First-principles data

harmonic transition-state theory on optB88-vdW//rev-vdW-DF2 predicts that the reaction NH3* → NH2* + H* on Ir(111) precovered with 1.2 (MeCp) per nm² (1.61 nm² cell) (remark: the same calculation in rev-vdW-DF2 missed its lab check on clean surfaces' barriers; any barrier to entering the layer is left out) has a decadic logarithm of the reactive sticking coefficient at 300 °C in the absence of blocking by the layer of -3.8.